Computed values

* Ti2CCl2/1L PtTe2 contact: r2SCAN+rVV10 with HSE06 band edges (remark: this method failed a lab check: a barrier's change between two contacts, against spectra) electron Schottky barrier 0.893 eV, hole Schottky barrier -0.242 eV
* CrP2 on 4H-SiC(0001): r2SCAN with HSE06 band edges (remark: this method failed its lab check) electron Schottky barrier 0.66 eV, hole Schottky barrier 2.48 eV
* CoSi–Si(111) interface, with Be segregated at the interface: r2SCAN with HSE06 band edges (remark: this method failed its lab check) electron Schottky barrier 0.54 eV, hole Schottky barrier 0.58 eV
* P6/mmm AlB2(0001) on R-3 MgTiO3(0001): r2SCAN+rVV10 with HSE06 band edges (remark: this method failed a lab check: a barrier's change between two metals on one substrate) electron Schottky barrier 2.22 eV, hole Schottky barrier 3.05 eV
* SrSi on Si(001), with segregated Li: r2SCAN with HSE06 band edges (remark: this method failed its lab check) electron Schottky barrier 0.37 eV, hole Schottky barrier 0.75 eV
* Na–SiGe(110) interface: r2SCAN with HSE06 band edges electron Schottky barrier 0.83 eV, hole Schottky barrier 0.21 eV
* LaPd3 on InGaP2(110): r2SCAN with HSE06 band edges (remark: this method failed its lab check) electron Schottky barrier 0.81 eV, hole Schottky barrier 0.93 eV
* TiC on AlGaN2(10-10): r2SCAN with HSE06 band edges (remark: this method failed its lab check) electron Schottky barrier 1.44 eV, hole Schottky barrier 2.74 eV
* PtSi(110) contact on Si0.5Ge0.5(111) with Te at the Ge or Si site of the interface, 1.25×10¹⁴ atoms/cm²: HSE06 (remark: a nearly equal site gives another shift; the Fermi level reaches a band edge; a lone dopant may differ; an idealized interface; the same calculation in r2SCAN failed its lab check) n-type SBH 0.30 eV, Schottky barrier height for holes 0.62 eV
* Ca5Au2–3C-SiC(001) interface: r2SCAN with HSE06 band edges (remark: this method failed its lab check) electron Schottky barrier 0.55 eV, hole Schottky barrier 1.67 eV
* ScNiGa2–ZnO(0001) interface: r2SCAN with HSE06 band edges (remark: this method failed its lab check) electron Schottky barrier -0.91 eV, hole Schottky barrier 3.41 eV
* film of MoN(11-20) on SnWO4(010): r2SCAN+rVV10 with HSE06 band edges (remark: this method failed a lab check: a barrier's change between two metals on one substrate) electron Schottky barrier -0.03 eV, hole Schottky barrier 1.81 eV